{"compound": "CaPt₅Sb", "space_group": "P1̄", "method": "PBEsol", "lattice parameter along the a axis [Å]": 5.277, "cell length b [Å]": 5.351, "c-axis length [Å]": 10.62}
{"compound": "LiSr2Fe2N3", "space_group": "C2/c", "system": "In substituting for Fe, 1 in 8", "method": "HSE06", "lattice parameter along the a axis [Å]": 6.664, "cell length b [Å]": 11.47, "c-axis length [Å]": 6.787, "average distance from the dopant site to its 3 nearest neighbors [Å]": 2.177, "relative change in mean atomic volume [%]": 3.393}
{"compound": "Pd2Sn3", "space_group": "P63/mmc", "system": "Ag substituting for Pd, 1 in 12", "method": "r2SCAN", "lattice parameter along the a axis [Å]": 4.374, "c-axis length [Å]": 13.12, "average distance from the dopant site to its 8 nearest neighbors [Å]": 2.859, "relative change in mean atomic volume [%]": 1.088}
{"compound": "Cu₂WO₄", "space_group": "P1̄", "system": "Ca_Cu (site 1 of 5), 1 of 8 replaced", "method": "r2SCAN", "lattice parameter along the a axis [Å]": 5.875, "cell length b [Å]": 8.201, "c-axis length [Å]": 8.265, "average distance from the dopant site to its 2 nearest neighbors [Å]": 2.234, "relative change in mean atomic volume [%]": 3.257}